Simulation summary

HfO4Zr [Cmmm], substitutional palladium on the hafnium site by r2SCAN meta-GGA (remark: the spin is unsure) → Pd local moment for q = -2 (PAW sphere) 1.39 μ_B, Pd local moment for q = -3 (PAW sphere) 0.79 μ_B